Simulation summary

We ran PET-OMat-S (machine-learned potential) on Pb replacing Al (site 2 of 2) in AlAs4Ga3 in R3m, no. 160 (1 in every 6 substituted) and found that its substitutional energy is 1.76 eV. We ran OFR2 on P replacing Al in delafossite silver aluminum oxide in R-3m, no. 166 (1 in every 7 substituted) (remark: doubtful: it includes the strain energy of another functional's geometry) and found that its substitutional energy is 5.18 eV. When Pd replacing Ag in AgCuSr6 in P-31c, no. 163 (1 in every 4 substituted) is calculated with DFT-PBEsol, the substitutional energy is -0.92 eV. We ran PET-MAD-S 1.6 (machine-learned potential) on Sn substituting for Al in InGaAl2P4 in I-42m (1 in 16) and found that its substitutional energy is 1.42 eV.